Computed values

1. Σ3 [1-10] asymmetric tilt grain boundary with (331)/(5 5 11) boundary planes in fcc Rh: r2SCAN meta-GGA radius of the largest sphere that contains no nucleus 2.04 angstrom